First-principles data

Nb2S9 [P-1]
functional: r2SCAN + spin-orbit coupling
remark: The undoped crystal's own electrons and holes change the coefficient by 10 μV/K or more up to 10¹⁸ per cm³ at 900 K, and the second set's often at heavier doping and lower temperature too. Those values hang on the gap, and on giving electrons and holes the same relaxation time. r2SCAN usually makes a gap too narrow. HSE06 gives these bands a gap of 2.04 eV
Seebeck coeff. (intrinsic, 3rd most conductive direction, 600 K): 79 μV/K
Seebeck coeff. (intrinsic, 3rd most conductive direction, 900 K): 54 μV/K

CrH₂Br₆ [C2/c, #15]
functional: r2SCAN+U+rVV10
effective electron mass at 5° to the a direction: 11 mₑ

IrNi₂TlO₆ [R3, #146], 193Ir Mössbauer resonance
functional: r2SCAN meta-GGA
nuclear quadrupole splitting of Ir: 0.82 mm/s
Vzz(Ir): 5.31 ×10²¹ V/m²
quadrupole asymmetry parameter for iridium: 0.00

Sb(0001)/SiO₂(0001) (quartz structure) interface
functional: r2SCAN+rVV10
interfacial distance: 3.38 Å

C₄H₁₄Cl₄HgN₂ [P2₁/c, #14]
functional: r2SCAN+rVV10
Vzz(Hg): -26.9 ×10²¹ V/m²
quadrupole asymmetry parameter for mercury: 0.18

MgBa₃Si₂O₈ [P-3, #147], 300 K
functional: r2SCAN meta-GGA
four-phonon scattering as a percentage of all scattering of heat-carrying phonons: 19

Ir₂ZnSe₄ [Fd-3m, #227], 193Ir Mössbauer resonance
functional: r2SCAN meta-GGA
nuclear quadrupole splitting of Ir: -1.94 mm/s
Vzz(Ir): -12.6 ×10²¹ V/m²
quadrupole asymmetry parameter for iridium: 0.00

Ni₂Co [C2/m, #12]
functional: r2SCAN + spin-orbit coupling
MAE per unit volume: 0.16 MJ/m³
E_MCA: 0.010 meV per magnetic atom
anisotropy field: 0.33 T
magnetic hardness parameter: 0.37
upper limit of the energy product: 228 kJ/m³

FrPoF6 [R-3m]
functional: r2SCAN meta-GGA
formation energy relative to the convex hull: 0.0 meV/atom
crystal density: 5.34 g/cm^3
formation energy per atom including spin-orbit coupling: -2.231 eV per atom

Pt₃Pd₁₂Co [P4/mmm, #123]
functional: r2SCAN meta-GGA
average partial charge on cobalt by Bader partitioning: 0.59 e
average partial charge on palladium by Bader partitioning: 0.01 e
average partial charge on platinum by Bader partitioning: -0.23 e

In₂AuNi [P-3m1, #164]
functional: r2SCAN meta-GGA
Au quadrupolar coupling constant CQ (absolute value): 504 MHz
Au NQR frequency ν_NQR (highest line): 252 MHz

vanadium(IV) sulfate [C2/m, #12], 300 K
functional: r2SCAN+U+rVV10
four-phonon scattering as a percentage of all scattering of heat-carrying phonons: 22
coherence contribution to lattice thermal conductivity in percent: 8

K2Zn2Si8O19 [C2]
functional: r2SCAN meta-GGA
u_rms(K) along a at 298 K: 0.141 Å
root mean square displacement (RMSD) of K along the crystallographic b axis at 298 K: 0.132 Å
√⟨u_c²⟩ of K at 298 K: 0.120 Å
u_rms(Zn) along a at 298 K: 0.089 Å
root mean square displacement (RMSD) of Zn along the crystallographic b axis at 298 K: 0.090 Å
√⟨u_c²⟩ of Zn at 298 K: 0.085 Å

V3Au [Cmmm]
functional: r2SCAN meta-GGA
Vzz(Au): 11.6 ×10²¹ V/m²
quadrupole asymmetry parameter for gold: 0.05
Au quadrupolar coupling constant CQ (absolute value): 154 MHz
Au NQR frequency ν_NQR (highest line): 77.0 MHz

KHgSbTe3 [Cmc21]
functional: r2SCAN+rVV10
Hg quadrupolar coupling constant CQ (absolute value): 111 MHz
Hg NQR frequency ν_NQR (highest line): 61.9 MHz
quadrupole asymmetry parameter for antimony: 0.20

AuTa₂ [I4/mmm, #139], 197Au Mössbauer resonance
functional: r2SCAN meta-GGA
nuclear quadrupole splitting of Au: -2.98 mm/s
Vzz(Au): -28.1 ×10²¹ V/m²
quadrupole asymmetry parameter for gold: 0.00